Calculated properties

r2SCAN run on Co5Sc2B4 [#69] finished: mean Bader charge on scandium atoms = 1.65 e, mean Bader charge on cobalt atoms = -0.31 e, mean Bader charge on boron atoms = -0.43 e
r2SCAN run on W2SiP [#99] finished: mean Bader charge on tungsten atoms = 0.35 e, mean Bader charge on silicon atoms = 0.11 e, mean Bader charge on phosphorus atoms = -0.82 e
r2SCAN run on Ga3MnLa [#119] finished: mean Bader charge on lanthanum atoms = 1.44 e, mean Bader charge on manganese atoms = 0.33 e, mean Bader charge on gallium atoms = -0.59 e
r2SCAN run on Zn4AuPt3Sr2 [#115] finished: mean Bader charge on strontium atoms = 1.45 e, mean Bader charge on platinum atoms = -1.19 e, mean Bader charge on gold atoms = -0.70 e, mean Bader charge on zinc atoms = 0.34 e
r2SCAN run on Pt8PdB5 [#12] finished: mean Bader charge on palladium atoms = 0.05 e, mean Bader charge on platinum atoms = -0.28 e, mean Bader charge on boron atoms = 0.43 e
r2SCAN+rVV10 run on ZnN2H4Te [P21] finished: mean Bader charge on zinc atoms = 0.72 e, mean Bader charge on nitrogen atoms = -0.79 e, mean Bader charge on hydrogen atoms = 0.40 e, mean Bader charge on tellurium atoms = -0.74 e
r2SCAN run on TiAl3-type Pd3Ta finished: mean Bader charge on tantalum atoms = 1.59 e, mean Bader charge on palladium atoms = -0.53 e
r2SCAN run on Ca6Au3N [P21/c] finished: mean Bader charge on calcium atoms = 1.35 e, mean Bader charge on gold atoms = -1.99 e, mean Bader charge on nitrogen atoms = -2.11 e
r2SCAN run on InNi5Te [#123] finished: mean Bader charge on nickel atoms = -0.09 e, mean Bader charge on indium atoms = 0.52 e, mean Bader charge on tellurium atoms = -0.05 e
r2SCAN run on RuAm2LiO6 [#14] finished: mean Bader charge on lithium atoms = 0.90 e, mean Bader charge on americium atoms = 2.17 e, mean Bader charge on ruthenium atoms = 1.93 e, mean Bader charge on oxygen atoms = -1.20 e
r2SCAN+U+rVV10 run on NiCs3Cl7 [#127] finished: mean Bader charge on cesium atoms = 0.87 e, mean Bader charge on nickel atoms = 1.14 e, mean Bader charge on chlorine atoms = -0.54 e
r2SCAN+rVV10 run on Ca3TeSe2 [#164] finished: mean Bader charge on calcium atoms = 1.49 e, mean Bader charge on tellurium atoms = -1.45 e, mean Bader charge on selenium atoms = -1.51 e
r2SCAN run on PdSr2Ba [#52] finished: mean Bader charge on barium atoms = 0.84 e, mean Bader charge on strontium atoms = 0.64 e, mean Bader charge on palladium atoms = -2.12 e
r2SCAN run on ScPd2Ba3O9 [#164] finished: mean Bader charge on barium atoms = 1.59 e, mean Bader charge on palladium atoms = 1.57 e, mean Bader charge on scandium atoms = 2.07 e, mean Bader charge on oxygen atoms = -1.11 e
r2SCAN run on Au3Cu3Mn [#176] finished: mean Bader charge on manganese atoms = 0.89 e, mean Bader charge on copper atoms = 0.11 e, mean Bader charge on gold atoms = -0.41 e
r2SCAN+rVV10 run on C4H13Na5O16P2 [#15] finished: mean Bader charge on sodium atoms = 0.90 e, mean Bader charge on hydrogen atoms = 0.46 e, mean Bader charge on carbon atoms = 1.10 e, mean Bader charge on phosphorus atoms = 3.86 e, mean Bader charge on oxygen atoms = -1.41 e